Calculated properties

Q: What does CHGNet 0.3.0 (machine-learned potential) give for La2Pd2Ag [Cmmm] (-3% biaxial strain in the (001) plane)?
A: The cell volume per atom is 25 Å^3/atom.

Q: What does PBEsol give for Al$_{8}$Cu [I4/mmm] ((001) biaxial strain, ε = +1%)?
A: The cell volume per atom is 16 Å^3/atom.

Task: estimate the r2SCAN result for In$_{2}$NSc$_{6}$ [Fm$\bar{3}$m].
Answer: cell volume per atom 20 Å^3/atom

Q: What does PBEsol give for Ge$_{4}$HfPt$_{4}$Zr$_{2}$ [Immm] (at a pressure of 6 GPa)?
A: The cell volume per atom is 16 Å^3/atom.

Q: What does PBEsol give for Al$_{2}$As$_{3}$In$_{2}$N [Pmm2]?
A: The cell volume per atom is 22 Å^3/atom.

Q: What does r2SCAN give for Cu3AgPd5 [I-4m2]?
A: The cell volume per atom is 16 Å^3/atom.

Q: What does PET-MAD-S 1.6 (machine-learned potential) give for La2NSF [C2/m]?
A: The cell volume per atom is 22 Å^3/atom.

Q: What does r²SCAN+rVV10 give for CaCoSn2 [P4/nmm] (at 6 GPa)?
A: The cell volume per atom is 20 Å^3/atom.